4H-SiC, O_{i}-S_{C} pair, 4H polytype, charge +1, spin 1/2, on the quasi-cubic site of C, about C1 symmetry, nucleus: C with 4 Si at 1.87 to 1.89 Å, 2.75 Å from the atom with the most spin | DFT-HSE06 (remark: this charge is never the stable one) | ¹³C hyperfine A-tensor eigenvalue closest to zero: 18.9 MHz | ¹³C hyperfine tensor eigenvalue with the second-largest absolute value: 19.2 MHz | ¹³C hyperfine principal value A_zz (largest in magnitude): 32.4 MHz | core contribution to A_iso(¹³C): -4.17 MHz
cubic diamond (C), Se_{C}, charge -1, spin 1/2, about Cs symmetry, nucleus: C with 4 C at 1.52 to 1.56 Å, 2.54 Å from the atom with the most spin | DFT-HSE06 (remark: this charge is never the stable one; probably depends on the cell's size) | ¹³C hyperfine A-tensor eigenvalue closest to zero: 37.4 MHz | ¹³C hyperfine tensor eigenvalue with the second-largest absolute value: 37.8 MHz | ¹³C hyperfine principal value A_zz (largest in magnitude): 39.4 MHz | core contribution to A_iso(¹³C): 1.63 MHz